DFT results

amorphous InGaZnO4 of low density (5.53 g/cm³), Zn atom (neighbours O at 1.89 and 1.93 Å; H at 1.68 and 1.75 Å; nearest metal Ga at 3.15 Å; 1.68 Å from the defect) at an O vacancy holding two H (charge +1; as two H on metals; the missing O was bonded to 1 Ga and 2 Zn; nearest metals Zn at 1.8 Å, Ga at 2.2 Å, Zn at 2.5 Å, Zn at 3.3 Å and Ga at 3.7 Å) by DFT-r2SCAN (remark: a learned potential made the glass; the structure isn't a minimum in HSE06; the isotropic part lacks core polarization; this form is never the stable one in HSE06) → isotropic ⁶⁷Zn hyperfine coupling -48.9 MHz, principal ⁶⁷Zn hyperfine value (smallest in size) -38.9 MHz, principal ⁶⁷Zn hyperfine value (middle in size) -45.4 MHz, principal ⁶⁷Zn hyperfine value (largest in size) -62.5 MHz